Task: estimate the an independent-particle absorption spectrum (r2SCAN+rVV10, shifted to HSE06's gap) result for Mg2SBr2 (P-3m1).
Answer: ion-clamped dielectric constant within the independent-particle approximation (IPA) 3.95, Abbe number (ν_d) 30.4, spread of the absorption onset energy E_onset between polarisations 0.05 eV and calculated offset of the absorption edge above E_g 0.30 eV

Q: What does r2SCAN+rVV10 with independent particles and HSE06's gap give for Cd2WS4Cl2 (C222)?
A: The ion-clamped dielectric constant within the independent-particle approximation (IPA) is 5.24, the spread of the absorption onset energy E_onset between polarisations is 0.60 eV, the photovoltaic efficiency limit for an absorber thickness of 500 nm is 9.9 % and the α(589 nm) is 0.00 per μm.

Q: What does r2SCAN+rVV10 with independent particles and HSE06's gap give for Zn3Mo4S8Cl6 (P312)?
A: The ion-clamped dielectric constant within the independent-particle approximation (IPA) is 7.40, the spread of the absorption onset energy E_onset between polarisations is 1.08 eV, the photovoltaic efficiency limit for an absorber thickness of 500 nm is 16.8 % and the α(589 nm) is 0.00 per μm.

Task: estimate the an independent-particle absorption spectrum (r2SCAN+D4, shifted to HSE06's gap) result for NbNBr2 (Imm2).
Answer: ion-clamped dielectric constant within the independent-particle approximation (IPA) 5.23, spread of the absorption onset energy E_onset between polarisations 0.62 eV and calculated offset of the absorption edge above E_g 0.27 eV

Q: What does PBE with independent particles and HSE06's gap give for BaSbSe2I (Cmcm) (gap: HSE06, wavelength: 589, thickness: 500)?
A: The ion-clamped dielectric constant within the independent-particle approximation (IPA) is 7.40.

Task: estimate the r2SCAN+rVV10 with independent particles and HSE06's gap result for I3Cl (Pmmn).
Answer: ion-clamped dielectric constant within the independent-particle approximation (IPA) 6.80, spread of the absorption onset energy E_onset between polarisations 0.29 eV, photovoltaic efficiency limit for an absorber thickness of 500 nm 13.7 % and α(589 nm) 0.00 per μm

Task: estimate the PBEsol with independent particles and HSE06's gap result for Cs2S2O7 (P1) (gap: HSE06, wavelength: 589, thickness: 500).
Answer: ion-clamped dielectric constant within the independent-particle approximation (IPA) 2.40

Task: estimate the r2SCAN with independent particles and HSE06's gap result for TiO(SeO4) (Pnma).
Answer: ion-clamped dielectric constant within the independent-particle approximation (IPA) 3.59, Abbe number (ν_d) 19.5, spread of the absorption onset energy E_onset between polarisations 0.53 eV and α(589 nm) 0.00 per μm